With r2SCAN on HSE06 geometries, we obtain for Zn on Si's site next to interstitial F in diamond cubic Si [Fd-3m] (charge 0, spin 1/2, about Cs symmetry, nucleus: Si with 4 Si at 2.35 to 2.36 Å, 3.68 Å from the atom with the most spin) a net unpaired spin inside the atomic Voronoi polyhedron of 0.042 electrons. With hybrid DFT (HSE06), we obtain for a complex of an oxygen interstitial and a fluorine interstitial in 4H-SiC (4H polytype, charge 0, spin 1/2, about Cs symmetry, nucleus: Si with 1 O at 1.75 Å, 1 F at 1.80 Å and 3 C at 1.89 Å, 2.72 Å from the atom with the most spin) (remark: this charge is never the stable one) a net unpaired spin inside the atomic Voronoi polyhedron of 0.018 electrons, an integrated s spin density inside the atomic PAW sphere of 0.005 electrons, a p-projected spin magnetization within the atom's PAW sphere of 0.011 electrons and an integrated d spin density inside the atomic PAW sphere of 0.004 electrons.